Computed values

compound	symmetry	method	remark	heat of formation [eV per atom]
monoclinic Mn2Mg2S3Se	C2/m	DFT-r2SCAN	doubtful: it includes the strain energy of another functional's geometry	-1.3
rhombohedral CuAg6	R-3	DFT-PBEsol	-	0.0
SmCuGe	P4/nmm	DFT-r2SCAN	not the ground state; doubtful: it includes the strain energy of another functional's geometry	-0.6
cubic HfAu3NaTe4	P-43m	SevenNet-0 (machine-learned potential)	-	-0.5
trigonal AgCo4W3	P3m1	DFT-r2SCAN	doubtful: it includes the strain energy of another functional's geometry	0.4
orthorhombic GaIn3P3As	Amm2	DFT-r2SCAN	-	-0.4
trigonal V3S4Se2	P3m1	HSE06+D3(BJ)	-	-1.0
monoclinic Pt3NiSrS5O3	Cm	r²SCAN+rVV10	-	-0.8
tetragonal ScAuTe2	I-42d	SCAN	doubtful: it includes the strain energy of another functional's geometry	-0.7
hexagonal CuAgK2Te2	P-6m2	DFT-HSE06	-	-0.8
hexagonal Al2AuAgO4	P-6m2	MACE-MPA-0 (machine-learned potential)	-	-2.0
orthorhombic Nb3B4	Immm	DFT-PBEsol	-	-0.9